DFT results

r2SCAN+rVV10 run on cubic CoGa(110) on a hexagonal Ru(10-10) substrate finished: work of separation W_sep = 4.22 J/m^2, minimum distance across the interface d_min = 2.21 Å, contact potential across the interface = 0.195 eV
r2SCAN+rVV10 run on tetragonal Ni3P(110) on a tetragonal Hf2Si(001) substrate finished: work of separation W_sep = 4.10 J/m^2, minimum distance across the interface d_min = 2.44 Å, contact potential across the interface = 0.551 eV
r2SCAN+rVV10 run on vertical ZrNBr/GeS heterostructure of monolayers finished: Eb = 14.8 meV/Å^2, van der Waals gap = 3.35 Å, interface dipole = -0.118 eV
r2SCAN+rVV10 with HSE06 band edges run on orthorhombic BaSiO3(001) on a trigonal CaMg2Bi2(01-11) substrate, coincidence cell 3 finished: VBM of BaSiO3 relative to CaMg2Bi2 = -3.69 eV, CBM of BaSiO3 relative to CaMg2Bi2 = 2.20 eV
r2SCAN+rVV10 run on monoclinic NbSb2(001) on a fcc Au(111) substrate finished: work of separation W_sep = 2.41 J/m^2, minimum distance across the interface d_min = 2.70 Å, contact potential across the interface = -1.48 eV
r2SCAN+rVV10 with HSE06 band edges run on Fm-3m PbF2(111) on P63/mmc MoS2(0001) finished: VBM of PbF2 relative to MoS2 = -1.57 eV, CBM of PbF2 relative to MoS2 = 2.41 eV
r2SCAN+rVV10 with HSE06 band edges run on bcc W(110) on rhombohedral InSe(0001) (remark: this method failed a lab check: a barrier's change between two metals on one substrate) finished: Schottky barrier height for electrons = 0.837 eV, Schottky barrier height for holes = 0.287 eV
r2SCAN+rVV10 run on tetragonal YSi2(001) on a tetragonal LaCuOS(001) substrate finished: minimum distance across the interface d_min = 2.33 Å, interface dipole = 0.135 eV